{"compound": "wurtzite ZnTe", "space_group": "P63mc, hexagonal", "system": "at 4 GPa", "method": "PBEsol", "change in volume [%]": -6.426}
{"compound": "SrTi2SnO6", "space_group": "P4/mmm, tetragonal", "system": "at 3 GPa", "method": "r2SCAN", "change in volume [%]": -1.512}
{"compound": "MoReTe4", "space_group": "P-6m2", "system": "at 0.5 GPa", "method": "rVV10", "change in volume [%]": -1.365}
{"compound": "GaB2N2P", "space_group": "P3m1, trigonal", "system": "at 15 GPa", "method": "LDA", "change in volume [%]": -6.125}
{"compound": "Bi2SbS3", "space_group": "P-3m1, trigonal", "system": "at 1 GPa", "method": "LDA", "change in volume [%]": -1.497}
{"compound": "Pt2CuAl6", "space_group": "P-3m1", "system": "at 4 GPa", "method": "r2SCAN", "change in volume [%]": -2.915}
{"compound": "InNbO4", "space_group": "P-4m2, tetragonal", "system": "at 6 GPa", "method": "PBEsol", "change in volume [%]": -3.152}
{"compound": "Zr3Al3C5", "space_group": "P63/mmc, hexagonal", "system": "at 3 GPa", "method": "r2SCAN", "change in volume [%]": -1.405}
{"compound": "Pb2GaTaN4", "space_group": "P4mm, tetragonal", "system": "at 3 GPa", "method": "PBEsol", "change in volume [%]": -2.159}
{"compound": "Hf3SSe5", "space_group": "P3m1", "system": "at 4 GPa", "method": "PBE+D3(BJ)", "change in volume [%]": -8.271}
{"compound": "ZrMoRu2N2", "space_group": "P4mm, tetragonal", "system": "at 2 GPa", "method": "LDA", "change in volume [%]": -0.776}
{"compound": "Mo3O", "space_group": "P-31c, trigonal", "system": "at 1.5 GPa", "method": "PBEsol", "change in volume [%]": -0.548}
{"compound": "ZrVN2", "space_group": "R-3m, rhombohedral", "system": "at 2 GPa", "method": "r2SCAN", "change in volume [%]": -0.706}
{"compound": "Ba2Zr6BCl17", "space_group": "I4/m, tetragonal", "system": "at 0.5 GPa", "method": "PBEsol", "change in volume [%]": -2.595}
{"compound": "GaAlBN3", "space_group": "P3m1, trigonal", "system": "at 7.5 GPa", "method": "PBEsol", "change in volume [%]": -3.107}
{"compound": "SrTi2ZrO6", "space_group": "P4/mmm, tetragonal", "system": "at 8 GPa", "method": "PBEsol", "change in volume [%]": -3.699}
{"compound": "Cd2SnMgO4", "space_group": "P4mm, tetragonal", "system": "at 7.5 GPa", "method": "PBE", "change in volume [%]": -12.82}
{"compound": "BaSnCO", "space_group": "P3m1, trigonal", "system": "at 4 GPa", "method": "PBEsol", "change in volume [%]": -4.880}
{"compound": "SnCdTe2", "space_group": "P-6m2", "system": "at 4 GPa", "method": "rev-vdW-DF2", "change in volume [%]": -16.64}
{"compound": "MoReSe4", "space_group": "P-6m2", "system": "at 3 GPa", "method": "PBE+D3(BJ)", "change in volume [%]": -4.754}
{"compound": "BaMgBiCl", "space_group": "P4/nmm, tetragonal", "system": "at 0.5 GPa", "method": "PBEsol", "change in volume [%]": -1.856}
{"compound": "Na2Bi2SO3", "space_group": "Imm2", "system": "at 4 GPa", "method": "PBE", "change in volume [%]": -8.230}
{"compound": "scheelite SrWO4", "space_group": "I41/a, tetragonal", "system": "at 6 GPa", "method": "PBE", "change in volume [%]": -7.610}
{"compound": "MoReS4", "space_group": "P-6m2, hexagonal", "system": "at 2 GPa", "method": "PBE+D3(BJ)", "change in volume [%]": -3.198}